DFT results

## Co-Pd-Ni compound Co3PdNi2 (P4/mmm), (110) surface plane, thickness t = 5.3 Å
HISS results
remark: doubtful: the cells may be in different spin or electronic states, so their differences needn't come from the stated change
DOS within ~0.2 eV of EF: 0.183 states/eV per atom
maximum local spin moment: 2.557 Bohr magnetons

## lanthanum gallium oxide La3GaO (P4/mmm), (110) surface plane, thickness t = 8.0 Å
HSE06 results
DOS within ~0.2 eV of EF: 0.515 states/eV per atom

## iridium nickel antimonide IrNi2Sb6 (P-31m), (10-11) surface plane, thickness t = 11.3 Å
HISS results
DOS within ~0.2 eV of EF: 0.275 states/eV per atom

## Pd-Ag-Sn compound PdAgSn4 (P4/mmm), (101) surface plane, thickness t = 11.4 Å
HISS results
remark: doubtful
DOS within ~0.2 eV of EF: 0.366 states/eV per atom

## calcium nickel silicide CaNi4Si2 (P4_2/mnm), (001) surface plane, thickness t = 3.6 Å
SCAN+rVV10 results
DOS within ~0.2 eV of EF: 0.785 states/eV per atom

## elemental silver, (311) slab, about 10 Å thick, with platinum in place of the outermost silver
PBEsol results
DOS within ~0.2 eV of EF: 0.466 states/eV per atom

## Ba-Ag-Zn compound BaAg5Zn2 (Immm), (010) surface plane, thickness t = 7.6 Å
WC results
remark: doubtful
DOS within ~0.2 eV of EF: 0.509 states/eV per atom

## rhodium aluminum boride Rh6Al2B (Fm-3m), (111) surface plane, thickness t = 13.5 Å
r2SCAN results
DOS within ~0.2 eV of EF: 0.692 states/eV per atom

## tantalum ruthenium rhodium germanide TaRuRhGe (I-4m2), (100) surface plane, thickness t = 8.0 Å
HSE12s+SOC results
DOS within ~0.2 eV of EF: 0.529 states/eV per atom

## La-Pt-Au-Al compound LaPtAuAl2, (100) slab, slab thickness of about 9 Å, surface indexed in the ordered cell
PBEsol results
DOS within ~0.2 eV of EF: 0.627 states/eV per atom

## Fe-Al compound Fe2Al (P-3m1), (0001) surface plane, thickness t = 5.1 Å
PBEsol+SOC results
DOS within ~0.2 eV of EF: 0.773 states/eV per atom
maximum local spin moment: 2.319 Bohr magnetons
maximum magnitude of the site-projected orbital moment: 0.061 Bohr magnetons

## Sc3RuPt2 (P4/mmm), (110) surface, 7.0 Å film
optPBE-vdW results
DOS within ~0.2 eV of EF: 0.746 states/eV per atom

## scandium palladium phosphide ScPdP (P-62m), (10-10) surface plane, thickness t = 11.3 Å
r2SCAN+SOC results
DOS within ~0.2 eV of EF: 0.646 states/eV per atom

## Ni5GeS2 (I4/mmm)
HSE06 results
DOS within ~0.2 eV of EF: 0.448 states/eV per atom

## Ag-In compound AgIn4 (I4/m)
optB88-vdW results
DOS within ~0.2 eV of EF: 0.452 states/eV per atom

## Sc-Ni-Sn compound ScNiSn (F-43m), (110) surface plane, thickness t = 10.8 Å
vdW-DF-cx results
DOS within ~0.2 eV of EF: 0.760 states/eV per atom

## V-Ag compound V3Ag2 (I4/mmm), (110) surface plane, thickness t = 6.4 Å
r2SCAN+SOC results
DOS within ~0.2 eV of EF: 0.740 states/eV per atom

## BaMn2Ge2 (I4/mmm), (100) surface, 4.0 Å film
PBEsol results
DOS within ~0.2 eV of EF: 0.573 states/eV per atom
near-EF spin polarization: -4.03 %
maximum local spin moment: 3.103 Bohr magnetons

## dimolybdenum carbide(110) surface (Pbcn), thickness t = 7.4 Å
HISS results
DOS within ~0.2 eV of EF: 0.477 states/eV per atom

## La-Y-Au-Zn compound LaYAuZn (P4mm), (110) surface plane, thickness t = 10.2 Å
HSE06 results
DOS within ~0.2 eV of EF: 0.617 states/eV per atom

## Rh-Pt compound RhPt3 (Pm-3m)
PBEsol results
DOS within ~0.2 eV of EF: 1.765 states/eV per atom
average electron speed at the Fermi level: 3.561 10⁵ m/s

## Y2HfN3 (P-3m1)
r2SCAN+SOC results
DOS within ~0.2 eV of EF: 0.177 states/eV per atom

## ZrRuFeSn (F-43m), (110) surface, 8.9 Å film
BEEF-vdW results
DOS within ~0.2 eV of EF: 0.759 states/eV per atom
near-EF spin polarization: -51.99 %
maximum local spin moment: 2.112 Bohr magnetons

## Y4Zn3Sn (R-3m), (10-10) surface, 5.8 Å film
HSE06 results
DOS within ~0.2 eV of EF: 0.705 states/eV per atom